Simulation summary

## BaAg4Sb2 (P42/mnm, #136)
DFT-r2SCAN results
N(E_F) with SOC: 0.23 per eV per atom

## Y2FeAu (P4/mmm, #123)
DFT-r2SCAN results
N(E_F) with SOC: 0.80 per eV per atom

## ReN2 (P21/c)
DFT-r2SCAN results
N(E_F) with SOC: 0.03 per eV per atom

## Zr3SbS8 (R-3m, #166)
r2SCAN+rVV10 results
N(E_F) with SOC: 0.15 per eV per atom

## CaLaNi6Pt2B2 (P6/mmm, #191)
DFT-r2SCAN results
N(E_F) with SOC: 0.39 per eV per atom
binding energy per atom relative to free atoms (SOC included): 5.15 eV atom⁻¹

## BiIn2SnTe4 (P2/m)
r2SCAN+rVV10 results
N(E_F) with SOC: 0.40 per eV per atom

## Sr5In4Sn (P4/mmm, #123)
DFT-r2SCAN results
N(E_F) with SOC: 0.50 per eV per atom

## ScMgIr (I4mm, #107)
DFT-r2SCAN results
N(E_F) with SOC: 0.08 per eV per atom
binding energy per atom relative to free atoms (SOC included): 4.65 eV atom⁻¹

## ScPt2 (I41/amd, #141)
DFT-r2SCAN results
N(E_F) with SOC: 0.36 per eV per atom
binding energy per atom relative to free atoms (SOC included): 5.95 eV atom⁻¹

## TaGa2 (I41/amd)
DFT-r2SCAN results
N(E_F) with SOC: 0.26 per eV per atom

## UFeAl (Amm2, #38)
DFT-r2SCAN results
N(E_F) with SOC: 1.19 per eV per atom

## Y3Rh2Sn7 (Cmmm, #65)
DFT-r2SCAN results
N(E_F) with SOC: 0.47 per eV per atom